Calculated properties

trigonal Mo1 O6 Sc2 (P321, no. 150) by r²SCAN => formation energy -3.07 eV/atom
monoclinic Fe₂V₄O₁₃ (iron tetrapolyvanadate) (P2₁/c, no. 14) by r2SCAN+U => formation energy -2.17 eV/atom
CaCu6Ge2 (P4/mmm) by GGA-PBEsol => formation energy -0.18 eV/atom
monoclinic Nb1 O5 Sb1 (Cc, no. 9) by r²SCAN => formation energy -2.01 eV/atom
Be2Pb2AsP3 (C2) by r2SCAN+rVV10 => formation energy -0.09 eV/atom
tetragonal H1 Li1 Pd1 (P4/mmm, no. 123) by r²SCAN => formation energy -0.42 eV/atom
rhombohedral In1 Sc1 Se2 (R3̄m, no. 166) by r2SCAN+rVV10 => formation energy -1.36 eV/atom
Lu2WO6 (P2/c) by HSE06 => formation energy -3.08 eV/atom
orthorhombic TlSnI₃ (thallium tin triiodide) (Cmcm, no. 63) by HSE06 => formation energy -0.62 eV/atom
monoclinic ZrTiO₄ (zirconium titanate) (P2/c, no. 13) by r2SCAN+U => formation energy -3.56 eV/atom; vs experiment: ZrTiO4 (Pbcn): formation enthalpy -2024.1 kJ/mol (298 K)
rhombohedral Gd1 I6 K2 Tl1 (R3, no. 146) by r2SCAN+rVV10 => formation energy -1.43 eV/atom
rock-salt YN (Fm-3m) by r²SCAN => formation energy -1.95 eV/atom; vs experiment: formation enthalpy -301 kJ/mol (298 K)
Pu2C3-type dilanthanum tricarbide by r²SCAN => formation energy -0.30 eV/atom
Nd2O2(O2) (C2/m) by r2SCAN+rVV10 => formation energy -3.15 eV/atom
tetragonal Au1 Ge2 La1 Rh1 (P4/nmm, no. 129) by r²SCAN => formation energy -0.83 eV/atom
rhombohedral Co1 O6 Sr2 Te1 (R3̄, no. 148) by r2SCAN+U => formation energy -2.24 eV/atom
triclinic NiV₂O₆ (nickel(II) metavanadate) (P1̄, no. 2) by r2SCAN+U+rVV10 => formation energy -2.09 eV/atom
rhombohedral Fe1 O24 P6 V3 (R3, no. 146) by r2SCAN+U => formation energy -2.32 eV/atom
triclinic Cu3 H2 Mo2 O10 (P1̄, no. 2) by r2SCAN+U => formation energy -1.39 eV/atom
orthorhombic C3 Cr1 Sc2 (Pbam, no. 55) by r²SCAN => formation energy -0.48 eV/atom
ScGe2 (Cmcm) by GGA-PBEsol => formation energy -0.66 eV/atom
orthorhombic In3 Pd5 (Pbam, no. 55) by r²SCAN => formation energy -0.58 eV/atom
orthorhombic Sb1 Sc4 Te3 (Cmmm, no. 65) by r2SCAN+rVV10 => formation energy -1.27 eV/atom
Ga2Te2S (Cc) by r2SCAN+rVV10 => formation energy -0.51 eV/atom